DFT results

monoclinic copper germanium sulfide, p-type carriers
functional: HSE06 + spin-orbit coupling
maximum power factor divided by relaxation time at 300 K with a Seebeck coefficient magnitude of at least 100 μV/K: 13 ×10¹⁰ W/(m K² s)

Ba<sub>2</sub>MgAsP [No. 36]
functional: r²SCAN and r²SCAN+rVV10
remark: signs depend on the cell's orientation
clamped-ion electro-optic coefficient r<sub>33</sub>: -1.26 pm/V
clamped-ion electro-optic coefficient r<sub>23</sub>: 0.76 pm/V
clamped-ion electro-optic coefficient r<sub>42</sub>: 0.71 pm/V
clamped-ion electro-optic coefficient r<sub>13</sub>: 0.71 pm/V
clamped-ion electro-optic coefficient r<sub>51</sub>: 0.70 pm/V

CsSmCdSe<sub>3</sub> [No. 63]
functional: r²SCAN+rVV10
constant-volume specific heat capacity at 298 K: 0.230 J/(g K)

Ag<sub>3</sub>In<sub>2</sub>GaSe<sub>6</sub> [No. 5]
functional: r²SCAN+rVV10 and r²SCAN
frequency ω of the strongest infrared-active mode: 205 cm-1
intensity of the strongest infrared line: 276 km/mol
summed IR intensity ΣI_IR: 1849 km/mol
highest polar longitudinal optical phonon frequency: 252 cm-1